Simulation summary

compound & space group & case & theory & remark & net spin moment of the cell [μB] & largest spin moment on one atom [μB] \\
\hline
barium uranium cobalt oxide (Ba$_2$UCoO$_6$) & #225 & S-for-O substitution, 1 out of 24 & HSE06 & - & 10 & 2.579 \\
MgCd2SSe2 & P3m1 & Bi substituting for Se (next to 3 Cd and 3 Mg), 1 in 18 & LDA & doubtful: the moment doesn't fit the electron count, so bands are partly filled on this k-mesh & 0.518 & 0.161 \\